Tm3Co2Si3 [Cmcm] by GGA-PBE => lattice constant a 4.065 Å, cell length b 10.26 Å, c 13.41 Å
strontium titanium niobium oxide (Sr2TiNbO6) [P4/mmm] by r²SCAN => average DOS within approximately ±0.2 eV of the Fermi level 0.205 states/eV per atom
Ga6PAs5 [P3m1] by HSE => calculated band gap E_g 1.58 eV
2H-WTe2 [P6_3/mmc], +1.6% (0001) biaxial strain by rev-vdW-DF2 => cell volume per atom 26.1 Å^3/atom